Simulation summary

compound	symmetry	case	functional	remark	result
a-InGaZnO4 obtained at a quenching rate of 270 K ps⁻¹	-	Zn atom (with a share of the trapped electrons; neighbours O at 2.02, 2.05 and 2.08 Å; nearest metal Ga at 2.53 Å; 1.82 Å from the defect) at an O vacancy (charge 0; the missing O was bonded to 1 In, 1 Ga and 2 Zn; nearest metals Ga at 1.5 Å, Zn at 1.8 Å, In at 2.3 Å, Zn at 2.6 Å and Ga at 3.4 Å)	HSE06 ΔSCF on r²SCAN geometries	not checked against measurements; a learned potential made the glass; the structure isn't a minimum in HSE06; includes a lasting rearrangement of the glass	Zn 2p chemical shift in binding energy, referenced to the average of all Zn sites in the defect-free film -0.32 eV
gas-phase silylation Co(acac)2 + SiH4 → Co(SiH3)(acac) + Hacac	-	Hacac: acetylacetone (enol), acac: acetylacetonate	r²SCAN-D4//ωB97X-D3(BJ)	not checked against measurements	ΔH of reaction at 298 K 167.4 kJ mol⁻¹
the gas-phase dissociative electron attachment e⁻ + RuF4 → RuF3⁻ + F	-	-	ωB97M-V//ωB97X-D3(BJ)	not checked against measurements	Eth (thermochemical, 0 K) 0.29 eV
trimethylaluminium on clean ZrN(100)	-	intact molecule, surface coverage 0.73 nm^-2	rev-vdW-DF2	-	d_min(Al_ads-N_surf) 1.94 Å
CH3NHCHCH2_ads on ruthenium (0001)	-	-	r²SCAN+rVV10//rev-vdW-DF2	the same calculation in rev-vdW-DF2 missed its lab check	binding energy to the surface (negative if bound) -2.43 eV; energy of formation from CH4(g), NH3(g) and H2(g) 1.63 eV
gaseous Mo(NtBu)F2⁻	-	anion of: (tert-butylimido)difluoromolybdenum	ωB97M-V//ωB97X-D3(BJ)	-	ground-state 2S + 1 value 2
bcc Mo Σ5 (001) twist grain boundary containing Ta	-	areal solute density 1/0.99 nm⁻²	PBEsol	only its sign in r2SCAN was checked against measurements	Rice-Wang change in cleavage work per impurity atom (negative when embrittling), impurity at its minimum-energy site on either cleaved surface 0.12 eV
hexagonal Al3Hf5	P6_3/mcm, #193	-	RPBE//rev-vdW-DF2	has imaginary modes	enthalpy of formation -0.3 eV/atom
the reaction RhF3* → RhF2* + F* on Rh(111)	-	-	r²SCAN+rVV10//rev-vdW-DF2	the same calculation in rev-vdW-DF2 missed its lab check; the saddle is mainly another motion than the bond's breaking; the slab's lower magnetic state isn't used	activation energy from the adsorbed reactant 0.47 eV
BN	F-43m	W on B's site, charge +1, 2 unpaired electrons, no free-carrier scattering	r²SCAN + T-matrix and Boltzmann transport	this method missed its lab check on dopants that give free carriers; the defect's scattering is probably a little low; leaves out scattering by the defect's spin or reorientation	defect density threshold for 10% suppression of κph at T = 300 K 2.9e+18 cm⁻³; defect density threshold for 50% suppression of κph at T = 300 K 4.5e+19 cm⁻³
alpha-GeTe	-	S_Te, Δμi = 0 for all elements, relative to the elemental phases	rev-vdW-DF2 with HSE06 band edges	not checked against measurements	E_form (EF at midgap) -0.22 eV; thermodynamically stable charge state at EF = E_VBM + Eg/2 0.00 e
amorphous In-Ga-Zn oxide (In:Ga:Zn = 4:1:1)	-	In atom (neighbours O at 2.03, 2.19, 2.24, 2.31 and 2.39 Å; nearest metal Ga at 3.26 Å; 1.79 Å from the defect) at an O vacancy holding one H (charge 0; as H on metal; the missing O was bonded to 3 In and 1 Ga; nearest metals In at 1.8 Å, In at 1.9 Å, In at 2.5 Å, In at 3.3 Å and In at 3.4 Å)	r²SCAN	not checked against measurements; a learned potential made the glass; it may ionize in a larger cell; this method's Ga and In couplings were 30 to 70% too small in two measured radicals; the isotropic part lacks core polarization; this form is never the stable one in HSE06	isotropic hyperfine interaction with the indium-115 nucleus 1588 MHz; smallest-magnitude principal value of the ¹¹⁵In hyperfine tensor 1541 MHz; principal value of A(¹¹⁵In) with the second-largest magnitude 1546 MHz; ¹¹⁵In HFCC (largest-magnitude principal component) 1677 MHz
a-InZnO (In:Zn = 1:3)	-	O atom (bonded to 1 In and 3 Zn; 1.77 Å from the defect) at interstitial H (charge -1; as a hydroxyl; nearest metals Zn at 2.2 Å, Zn at 2.3 Å, In at 2.5 Å, In at 2.6 Å and In at 2.6 Å)	r²SCAN	such values missed their lab check; a learned potential made the glass; it may ionize in a larger cell; metals trap two of the electrons, and in HSE06 such forms are almost never as stable as charge +1; includes a lasting rearrangement of the glass	¹⁷O quadrupolar coupling constant C_Q -2.58 MHz; ηQ 0.12
AlMe2Cl on the clean (111) surface of iridium	-	intact molecule, surface coverage 0.98 nm^-2	r²SCAN+rVV10	partly dissociated, with a bond stretched by over 18%	substrate deformation energy E_def,sub 0.36 eV; adsorbate distortion energy 2.64 eV; interaction energy of the deformed adsorbate and surface -5.43 eV; E_ads,nl (nonlocal dispersion part of the adsorption energy) -0.60 eV
cubic Cu	Fm-3m, #225	free-standing 0.76 nm thick (110) film, 6 layers of atoms, upper face decorated with ordered fluorine adatoms (5.5 nm⁻²), J ∥ [001], T = 300 K	RPBE on rescaled r²SCAN geometries	not checked against measurements	ballistic Landauer conductance per unit width at μ − EF = -0.2 eV 6.62 G₀/nm; ballistic Landauer conductance per unit width at μ − EF = -0.1 eV 7.21 G₀/nm; ballistic Landauer conductance per unit width at μ − EF = +0.1 eV 8.15 G₀/nm; ballistic Landauer conductance per unit width at μ − EF = +0.2 eV 7.38 G₀/nm
amorphous SiO2 with 4.1 Si-CH3 per nm²	-	etch step (*O)2Si(CH3)2 + HF(g) + HF(g) → (*O)SiF(CH3)2 + *OH + HF(g) (HF breaking the Si-O back bond, with a second HF as the proton's relay), at the Si that starts bonded to O at 1.64, O at 1.65, C at 1.84 and C at 1.85 Å, whose 1.65 Å bond breaks, 1.45 nm² cell	HSE06-D3(BJ)//r²SCAN+rVV10	not checked against measurements; a better way to the gas may need less; may include the release of crowding strain; one patch of a glass that a learned potential made; one site of one small amorphous model	desorption energy of the gas-phase product 0.16 eV
gas-phase reaction Bi(NiPr2)3 → Bi(NHiPr)(NiPr2)2 + propene	-	-	PBE0-D3(BJ)	not checked against measurements	enthalpy change of the reaction at 298 K 52.0 kJ mol⁻¹; entropy change of the reaction at 298 K and 1 bar 205 J/(mol K)
bare Co(0001) surface	-	ordered monolayer of the alkyne C10H18 (R-C≡CH → RCC* + ½ H2, R = octyl), coverage 4.76 molecules nm⁻², 1 per surface cell	BEEF-vdW on rev-vdW-DF2 geometries	not checked against measurements	per-molecule reaction energy ΔEr (from the uncoated surface and gaseous reactant, ΔEr < 0 favorable) -1.72 eV; bare-substrate work function 5.14 eV
dissociative electron attachment to gas-phase GaCl2(NH2) producing GaCl2⁻ and NH2	-	-	B2GP-PLYP-D3(BJ)//ωB97X-D3(BJ)	not checked against measurements	Eth (thermochemical, 0 K) 0.66 eV
added In atom in a-Ta36Si14N50	-	atom relaxed after insertion at the largest voids, unweighted mean over sites	r²SCAN	a learned potential made the glass	net atomic charge of In from Bader analysis, saddle point of the easiest hop 0.76 e; Bader volume of In at the saddle point of the lowest-barrier hop 17.9 Å³; m_In at the transition state (TS) of the lowest-barrier hop 0.0 μB; minimum In–neighbour separation at the saddle point of the most facile hop 2.24 Å
NbC	Fm-3m	W migration by the vacancy mechanism, on Nb's site, paired with a vacancy of Nb	r²SCAN	not checked against measurements; activation energies built on it missed their lab check	activation energy for migration in three dimensions 4.62 eV; E_saddle,max (solute hops) − E_min (solute–vacancy pair) 4.51 eV
yttrium-doped wurtzite Al0.75Sc0.25N (8.33% of cation sites)	-	(0001) film, equibiaxial strain +1%, one SQS realization, cell contents Al32Sc12Y4N48	HSE06 on r²SCAN+rVV10 geometries	this method missed its lab check	calculated band gap (counting any defect levels) 4.4 eV
clean (100)-oriented TiN surface	-	reaction [C4H9S]* + MoOCl4 → Cl* + [C4H9S]MoOCl3 at a full inhibitor layer of butanethiol (bound by BuSH → C4H9S* + ½ H2; 5.6 per nm²), 10 Pa gas pressure, 1.78 nm² cell	transition-state theory on optB88-vdW//r²SCAN+rVV10	not checked against measurements; in the adsorbed product the ligand only bridges to the surface; other bonds change too; the reference layer relaxed to a lower form; with estimated vibrations	Arrhenius desorption energy E_des of the gaseous product, T = 400 °C 1.28 eV; 400 °C desorption rate constant of the gaseous product, as log10(k/s⁻¹) 11.0
the reaction TaH2Cp2* → TaH2(Cp)* + (Cp)* on Si-terminated TaSi2(10-12)	-	-	harmonic transition-state theory on rev-vdW-DF2	this method missed its lab check on barriers; the barrier may be far too high, as the path may not begin at the reactant's lowest pose	log10 of the forward rate constant in s⁻¹ at 200 °C 0.1; log10 of the forward rate constant in s⁻¹ at 300 °C 2.4; log10 of the forward rate constant in s⁻¹ at 400 °C 4.0